Calculated properties

r²SCAN+rVV10 gives amorphous Si60B22Al18 oxide (remark: a learned potential made the glass; the cells have voids) a constant-volume specific heat (harmonic approximation, 500 K) of 1.02 J/g·K and a constant-volume specific heat (harmonic approximation, 600 K) of 1.09 J/g·K. r²SCAN+rVV10 gives melt-quenched amorphous 63.9Al2O3–36.1TiO2 (mol%) (remark: a learned potential made the glass) a constant-volume specific heat (harmonic approximation, 500 K) of 0.955 J/g·K and a constant-volume specific heat (harmonic approximation, 600 K) of 1.00 J/g·K.